DFT results

According to r2SCAN+rVV10, tin(II) sulfide (SnS) (Pnma, no. 62) has a single-layer electron affinity of 3.08 eV, a single-layer thickness (outermost atoms, center to center) of 2.96 angstrom, a centre-to-centre layer separation in the crystal of 5.59 angstrom and a min. interlayer contact length of 3.39 angstrom.

At the HSE06 level, substitutional Li on the Ca site (Li_Ca) in ordered Ba₁.₅Ca₀.₅Si (Ibam, no. 72) shows a (0/-) acceptor level above the valence band of 0.00 eV and a (0/-) acceptor level below the conduction band of 0.34 eV.

According to r2SCAN, Sr₄Ti₄O₁₁(111) surface (Amm2, no. 38) (outermost layer Sr₂O₅, subsurface 2 Ti and, on the other side, outermost layer 2 Ti, subsurface Sr₂O₆) has a surface energy γ̄ (mean of top and bottom surfaces) of 1.28 J m⁻² and a mean direction-averaged surface stress (tensile positive) of -1.6 N/m.

According to r2SCAN with HSE06 band edges, substitutional Mg on the La site (Mg_La) in La₂Ag₂O₂TeSe (P4mm, no. 99) (site multiplicity 1, Wyckoff letter b, coordinates 0.5, 0.5, 0.6) has a (0/-) acceptor level above the valence band of 0.03 eV and a (0/-) acceptor level below the conduction band of 2.02 eV.